Calculated properties

When CsUAuSe3 in Cmcm is calculated with DFT-LDA, the net magnetic moment μ is 0.3 μB/atom.

We ran HSE on WTaMoRu5 in Cm and found that its electronic density of states near the Fermi level (within about 0.2 eV) is 0.519 states/eV per atom.

When C5H4N2O3Se2 in P-1 is calculated with rVV10, the average electron effective mass is 2.61 m_0.

When CoNi2Se4 in C2/m (under biaxial strain of +1% in the (010) plane, other dimensions fixed) is calculated with TM, the electronic density of states near the Fermi level (within about 0.2 eV) is 0.621 states/eV per atom.

We ran HSE06+D3(BJ) on Hf3PtS8 in P-3m1 and found that its calculated electronic band gap is 1.5 eV.

When CuAgGa2S3Te in Cm is calculated with sX-LDA, the calculated lowest direct band-gap energy E_dir is 0.927 eV.

We ran rVV10 on C10H14O4Pt in P-1 (at 6 GPa) (remark: without LO-TO splitting) and found that its highest phonon wavenumber at q = 0 (without LO–TO splitting) is 3173 cm⁻¹.

We ran r2SCAN+rVV10 on CSe2 in Pa-3 and found that its density ρ is 5.480 g/cm3, its mean nearest-neighbor separation is 2.405 angstrom, its a-axis lattice constant is 5.906 angstrom and its shortest interatomic distance involving C is 2.466 angstrom.

We ran GGA-PBEsol on UAsSe in P4/nmm and found that its E_f is -0.9 eV atom⁻¹.

We ran GGA-PBEsol on ZrInAl2 in P4/mmm and found that its cell volume per atom is 18 Å3/atom.

When CoAg in R-3m (spins ferromagnetic) is calculated with HSE, the degree of spin polarisation around E_F is -54.68 %.

We ran MS0 on Cs2ScRuO6 in Fm-3m and found that its E_f is -1.7 eV atom⁻¹.

We ran GGA-PBEsol on Y2W in I4/mmm (at 2 GPa) and found that its electronic density of states near the Fermi level (within about 0.2 eV) is 1.414 states/eV per atom and its average Fermi velocity is 3.446 10⁵ m/s.

We ran GGA-PBEsol on Ga4Al2PSb5 in R3 (-1.5% biaxial strain in the (10-10) plane) and found that its cell volume per atom is 27 Å3/atom.

When ScAgZnAl in F-43m (on the lattice of ScCuZnAl) is calculated with r²SCAN, the electronic density of states near the Fermi level (within about 0.2 eV) is 0.264 states/eV per atom, the average Fermi velocity is 8.730 10⁵ m/s, the shear modulus (VRH average) is 55.44 GPa, the Young's modulus (Voigt–Reuss–Hill average) is 148.5 GPa, the elastic tensor component C11 is 189.1 GPa and the elastic tensor component C12 is 137.1 GPa.

We ran SOGGA on Co2Ag2Cu3 in I4mm and found that its electronic density of states near the Fermi level (within about 0.2 eV) is 0.911 states/eV per atom, its degree of spin polarisation around E_F is -69.13 % and its largest single-site spin moment (m_max) is 1.822 μ_B.